DFT results

1. amorphous oxide with a metal composition of In:Ga:Zn = 5:1:3, Zn atom (bonded to 4 O; 3.36 Å from the defect) at interstitial H (charge -1; as H on metal; nearest metals In at 1.8 Å, Zn at 1.9 Å, In at 2.3 Å, Ga at 2.5 Å and Zn at 3.4 Å): HSE06 on r2SCAN geometries (remark: such values missed their lab check; a learned potential made the glass; usually not the lowest form at this charge) ⁶⁷Zn quadrupole coupling C_Q (eQV_zz/h) 14.9 MHz